Computed values

crystal	space group	case	theory	remark	result
bare Si(100), with buckled dimers (p(2×2))	-	N atom (in C2H6N; bonded to 2 C, and to Si of the surface) of reacted Ta(NMe2)5 (split into C6H18N3Ta (on Si) and 2 × C2H6N (on Si)), coverage 0.85 per nm²	r2SCAN+rVV10	other products may be lower	bond distance R(N–C) 1.45 angstrom; length of the N-Si bond to the substrate 1.75 angstrom; height z (z = 0 at the top heavy atom of the adsorbate-free surface) 1.3 angstrom
reaction of adsorbed TiBr<sub>2</sub> with adsorbed H to form adsorbed TiBr and adsorbed HBr on the Si-terminated (111) surface of TiSi<sub>2</sub> in the C54 structure	-	-	r2SCAN+rVV10//rev-vdW-DF2	this method puts whole depositions too far uphill	reaction energy E<sub>rxn</sub>, non-interacting separate adsorbates 1.43 eV
(101) face of alpha-cristobalite SiO<sub>2</sub> carrying 4.9 hydroxyls per square nanometre as single silanols	-	N atom (in C10H31N5Ta; bonded to 2 C and Ta; one of 4 alike) of reacted Ta(NMe2)5 (turned into C10H31N5Ta (with H from the slab, on O)), at a coverage of 0.61/nm²	r2SCAN ΔSCF on r2SCAN+rVV10 geometries	its lab check passed, but had no case like this; other products may be lower	BE(N 1s) relative to E<sub>vac</sub> of the surface prior to adsorption (single-line experimental calibration) 403.20 eV
elementary step CH<sub>3</sub>C(CH)CC(CH)CH<sub>3</sub>* + O* → CH<sub>3</sub>C(C)CC(CH)CH<sub>3</sub>* + OH* on Ru(10-11)	-	-	RPBE//rev-vdW-DF2	not checked against measurements	reaction energy E<sub>rxn</sub>, non-interacting separate adsorbates 0.36 eV
intrinsic stacking fault (ISF) on the (111) plane of random zincblende GaAs<sub>0.75</sub>P<sub>0.25</sub>	-	no solute enrichment or depletion	PBEsol on r2SCAN geometries	the same calculation in r2SCAN missed its lab check	stacking fault energy 43.5 mJ/m²
4H-SiC	P63mc	Cl on C's site next to a vacancy of C, on the hexagonal site of C and the hexagonal site of C, net spin 1 μB at charge 0 and 0 μB at charge -1	r2SCAN + one-dimensional multiphonon theory with HSE06 coupling	from an extrapolated curve; other routes probably dominate; such values missed their lab check badly, and real capture can be far faster	σ<sub>p</sub> (direct multiphonon, 300 K, q = -1) 5e-24 cm²
formation of the H⁺ fragment ion from gaseous RuHCl⁺ by neutral loss of RuCl	-	-	ωB97M-V//ωB97X-D3(BJ)	not checked against measurements; unsure, as CCSD(T) disagrees	dissociation energy D_0 7.22 eV
Si2H6 adsorbed on Ge(100)-(2×1), with one Cl on each dimer atom	-	coverage 0.78 per nm², intact	r2SCAN+rVV10	at best metastable, as a reacted form is lower in r2SCAN+rVV10	closest-contact distance between adsorbate Si and surface Cl atoms not bonded to each other 3.64 angstrom; largest change in Si-Si bond length on adsorption 0.005 angstrom; largest change in d(Si–H) from the free to the adsorbed molecule -0.001 angstrom
the reaction CCO* → CO* + C* on Mo(321)	-	-	harmonic transition-state theory on RPBE//rev-vdW-DF2	-	log₁₀ of the forward rate constant k<sub>f</sub> (s⁻¹) at 200 °C 4.3; log₁₀ of the forward rate constant k<sub>f</sub> (s⁻¹) at 300 °C 5.8; log₁₀ of the forward rate constant k<sub>f</sub> (s⁻¹) at 400 °C 6.9; log₁₀(k_−1/s⁻¹), reverse step, per site with θ = 1 for each reacting adsorbate, T = 300 °C 5.0
InGaZnO<sub>4</sub> in a low-density amorphous state at 4.75 g/cm³	-	O atom (neighbours Ga at 1.84 Å (which has 4 O), Ga at 1.90 Å (4 O), In at 2.11 Å (4 O); 2.3 Å from the defect) at an O vacancy (charge +2; the missing O was bonded to 1 In and 2 Ga; nearest metals In at 2.5 Å, Ga at 2.6 Å, Ga at 2.8 Å, Zn at 3.3 Å and Zn at 3.3 Å)	HSE06 ΔSCF on r2SCAN geometries	not checked against measurements; a learned potential made the glass; without the cell's charged background, about 0.2 eV higher per unit of positive charge	O 1s chemical shift in binding energy, referenced to the average of all O sites in the defect-free film 0.82 eV
Ti(CH2) adsorbed on Al-terminated γ-TiAl(110)	-	-	rev-vdW-DF2	this method missed its lab check	E<sub>form</sub> (ref. Ti(s), CH<sub>4</sub>(g), H<sub>2</sub>(g)) 0.75 eV
SiH<sub>3</sub>OCH(CH<sub>2</sub>N(CH<sub>3</sub>)<sub>2</sub>)(CH<sub>3</sub>)* → SiH<sub>2</sub>OCH(CH<sub>2</sub>N(CH<sub>3</sub>)<sub>2</sub>)(CH<sub>3</sub>)* + H* on the Ni-terminated δ-Ni<sub>2</sub>Si(100) surface (b < a < c)	-	-	optB88-vdW//rev-vdW-DF2	the same calculation in rev-vdW-DF2 missed its lab check; it probably has a faster way to split	forward barrier E<sub>a</sub>,fwd, referenced to the adsorbed reactant 0.03 eV; E<sub>TS</sub> relative to the gas-phase reactant -3.01 eV
isolated neutral N–Ru atom pair	-	spin-polarized (unrestricted), lowest state found	scalar-relativistic ωB97M-V	unlike r2SCAN's	number of excess majority-spin electrons at a distance of 0.15 Å 1
clean copper (100) versus OH-terminated amorphous SiO<sub>2</sub> (4.1 OH/nm²)	-	initial uptake of HfCl4 after the inhibitor aniline (100 Pa; a layer with a one-molecule gap in each cell wherever it stays), 10 Pa precursor partial pressure	transition-state theory on optB88-vdW//r2SCAN+rVV10 (no better than guessing on published processes)	r2SCAN+rVV10 missed its lab check on sticking probabilities; first steps on ideal surfaces, not a film's selectivity; one patch of a glass that a learned potential made; the slab has a lower form; this approach missed its lab check on selectivity; uptake on Cu(100) may be too high	base-10 logarithm of the uptake rate on Cu(100) relative to SiO<sub>2</sub> at 150 °C 0.0
polar orthorhombic ZrO<sub>2</sub> (space group Pca2₁)	-	(001) film biaxially strained by +1%, P reversal in 32 f.u., lowest path found, path unconstrained	HSE06 on r2SCAN+rVV10 geometries	-	calculated E<sub>gap</sub> (at the transition state) 5.54 eV
wurtzite GaN	P63mc	interstitial N, charge 0, spin 1/2, about Cs symmetry, nucleus: Ga with 4 N at 1.97 to 2.07 Å, 3.41 Å from the atom with the most spin	HSE06 hybrid DFT	-	⁶⁹Ga quadrupolar coupling constant C<sub>Q</sub> 17.2 MHz; quadrupole asymmetry parameter 0.18; N↑ − N↓ in the atom's Voronoi cell -0.003 electrons; net s-electron spin within the atom's projector augmented-wave sphere -0.001 electrons; integrated p spin density inside the atomic PAW sphere -0.001 electrons
zinc blende Al<sub>0.67</sub>Sc<sub>0.33</sub>N co-doped with 4.17% Ca and 4.17% Si on the cation sites	-	unstressed, disorder represented by a single Al<sub>28</sub>Sc<sub>16</sub>Si<sub>2</sub>Ca<sub>2</sub>N<sub>48</sub> quasirandom cell	r2SCAN meta-GGA	not checked against measurements	unit-cell dimension a 4.562 angstrom
amorphous multicomponent oxide with In, Ga and Zn cations in a mole ratio of 1:3:6	-	O atom (bonded to 2 Ga and 1 Zn; 3.50 Å from the defect) at interstitial H (charge +1; as a hydroxyl; nearest metals Zn at 2.5 Å, Zn at 2.5 Å, In at 2.7 Å, Ga at 2.9 Å and Zn at 3.0 Å)	r2SCAN meta-GGA	not checked against measurements; a learned potential made the glass; the structure isn't a minimum in HSE06; without the cell's charged background, about 0.2 eV higher per unit of positive charge; with the core hole its sign may differ	initial-state O 1s core-level binding energy shift relative to the O average in the defect-free film 0.03 eV; initial-state O 1s core-level binding energy shift relative to the same atom in the defect-free structure 0.11 eV
thermal ALD of CuAl2 on Al-terminated θ-CuAl2(001) from Cu(P(CH3)3)(acac), then Al(CH3CH(CH2)CH3)3	-	doses: 10 Pa for 2 s then 100 Pa for 10 s, with 5 s purges, acac: acetylacetonate	a mean-field microkinetic model on RPBE//rev-vdW-DF2 (worse than guessing on published processes)	this model missed its lab check; the precursor already loosens a ligand as it lands; the model has no sink for the precursor's carbon, so any that stays limits growth; saturation is unsure, as dense layers rebuild the surface; no growth of CuAl2, with solid Al2O3 favoured; that may be false, as this functional puts deposition too far uphill	net Al loading per cycle at T = 400 °C 0.00 atoms/nm²; net Cu loading per cycle at T = 400 °C 0.00 atoms/nm²
the gas-phase dissociative electron attachment e⁻ + SnCl2(NMe2) → SnCl2 + NMe2⁻	-	-	B2GP-PLYP-D3(BJ)//ωB97X-D3(BJ)	not checked against measurements	thermochemical threshold E<sub>th</sub>(0 K) 0.59 eV
ZnMe2 adsorbed on Ir(111), with a quarter layer of O in fcc hollows (2×2)	-	coverage 0.98 per nm², reacted: split into ZnCH3 (on Ir) and CH3 (on Ir), 1 Zn-C bond opened	rev-vdW-DF2	not checked against measurements	reactive chemisorption energy, gas-phase reference (negative = exothermic) -2.09 eV
hexagonal Os	P6<sub>3</sub>/mmc, hexagonal	suspended 0.73 nm diameter [0001]-oriented nanowire, longitudinal transport at 300 K, 13 atoms per period	r2SCAN meta-GGA	not checked against measurements; magnetic here, unlike the bulk, perhaps spuriously; functionals differ widely on its moments; a lower magnetic state may have been missed	ballistic electrical conductance for a chemical potential shift of -0.2 eV 4.70 G₀; ballistic electrical conductance for a chemical potential shift of -0.1 eV 5.28 G₀; ballistic electrical conductance for a chemical potential shift of +0.1 eV 6.33 G₀; ballistic electrical conductance for a chemical potential shift of +0.2 eV 7.25 G₀
reaction 2 CoCp(CO)2(g) + 1/2 Si2Cl6(g) + 5/2 H2(g) → Co2Si(s) + 2 CpH(g) + 4 CO(g) + 3 HCl(g)	-	-	RPBE//rev-vdW-DF2	this method missed its lab check, putting depositions too far uphill	ΔE<sub>rxn</sub> (electronic) 3.78 eV; free energy of reaction, ΔG<sub>r</sub>, at 200 °C and a partial pressure of 1 bar for each gas 0.76 eV; free energy of reaction, ΔG<sub>r</sub>, at 300 °C and a partial pressure of 1 bar for each gas 0.16 eV; free energy of reaction, ΔG<sub>r</sub>, at 400 °C and a partial pressure of 1 bar for each gas -0.43 eV
sulfur adatom on the clean TiN (100) surface	-	surface coverage 0.86 /nm²	rev-vdW-DF2	a bond of the surface opens	d<sub>min</sub>(S_ads-Ti_surf) 2.15 angstrom
hexagonal palladium silicide (Pd<sub>2</sub>Si)	P-62m, hexagonal	suspended 0.45 nm diameter [0001]-oriented nanowire, 4-atom Pd<sub>2</sub>Si<sub>2</sub> repeat unit	r2SCAN meta-GGA	-	fraction of bulk bonds broken in the ideal cut (bond cutoff 3.06 Å) 61 %; undercoordinated atom fraction (as cut, before relaxation) 100 %
gaseous W(OH)2	-	name: dihydroxotungsten	ωB97X-D3(BJ)	a ground state's spin is unsure	centre-to-ligand W–O distance 1.830 angstrom; O-W-O bond angle 180 deg
diamond (C)	-	substitutional zinc dopant, q = -2, defect density 1×10²⁰ cm⁻³, without phonon-carrier scattering	r2SCAN + T-matrix and Boltzmann transport	this method missed its lab check on dopants that give free carriers	mean phonon-defect scattering rate at 4 THz (force-constant perturbation only) 0.14 ns⁻¹; mean phonon-defect scattering rate at 6 THz (force-constant perturbation only) 0.75 ns⁻¹; mean phonon-defect scattering rate at 8 THz (force-constant perturbation only) 2.6 ns⁻¹; mean phonon-defect scattering rate at 12 THz (force-constant perturbation only) 25 ns⁻¹; mean phonon-defect scattering rate at 16 THz (force-constant perturbation only) 180 ns⁻¹; mean phonon-defect scattering rate at 24 THz (force-constant perturbation only) 95 ns⁻¹
gas-phase dissociative electron attachment e⁻ + GeMeEt → GeMe + C2H5⁻	-	-	ωB97M-V//ωB97X-D3(BJ)	not checked against measurements	thermochemical threshold E<sub>th</sub>(0 K) 2.79 eV
a-HfO<sub>2</sub>	-	reaction Hf-O + H2 → Hf-H + H-O of one molecule with one Hf-O bond, for cleavage of one 1.92 Å bond selected for a low transition-state energy, where the attacked Hf has 7 O neighbors and the departing O has 2 Hf neighbors, with an Hf–O–Hf angle of 113°	PBE0-D3(BJ) on r2SCAN+rVV10 geometries	not checked against measurements; a learned potential made the glass; the search is unsure in glasses with a metal	initial-state energy (molecule next to the bond) referenced to the free gas and the bare glass -0.08 eV
transfer of the cyclic CCHCHCHCH ligand from adsorbed Rh(cyclo[CCHCHCHCH])(CO)<sub>2</sub> to the Rh(211) surface, giving Rh(CO)<sub>2</sub>* and cyclo[CCHCHCHCH]*	-	-	r2SCAN+rVV10//rev-vdW-DF2	the same calculation in rev-vdW-DF2 missed its lab check; the saddle has no imaginary mode on a rigid slab; the barrier may be too low, as DFT didn't follow the whole path; the slab's lower magnetic state isn't used	forward barrier E<sub>a</sub>,fwd, referenced to the adsorbed reactant 0.75 eV
amorphous multicomponent oxide with In, Ga and Zn cations in a mole ratio of 1:3:2	-	O atom (bonded to 2 Ga and 1 Zn; 2.74 Å from the defect) at an O vacancy (charge 0; the missing O was bonded to 3 In and 1 Ga; nearest metals Ga at 1.7 Å, In at 2.2 Å, In at 2.5 Å, In at 2.6 Å and Zn at 3.1 Å)	r2SCAN meta-GGA	not checked against measurements; a learned potential made the glass; with the core hole its sign may differ	initial-state O 1s core-level binding energy shift relative to the O average in the defect-free film -0.08 eV; initial-state O 1s core-level binding energy shift relative to the same atom in the defect-free structure -0.22 eV
aqueous Si-Ge scission with OH⁻ as the etching species (SiH(GeH<sub>3</sub>)(SiH<sub>3</sub>)-GeH<sub>3</sub> cluster for SiGe)	-	microsolvated by 3 additional H2O, c(etchant) = 1 mol/L, direct path without an adduct	B3LYP-D4/C-PCM	this method missed its lab check; ωB97M-V's barriers for Ge and SiGe are far above those from measured etch rates	rise in G at 25 °C evaluated between the same two points as the ωB97M-V barrier 79.2 kJ/mol